DFT-HSE06 run on Au2BaSiSe4 [I222], neutral missing Ba atom, 32-atom cell, from the pure elements (remark: doubtful: it includes the strain energy of another functional's geometry) finished: E_f = 6.68 eV
DFT-PBEsol run on layered LiRhO2 [R-3m], neutral Rh-on-Li antisite, 28-atom cell, from the pure elements finished: E_f = 6.21 eV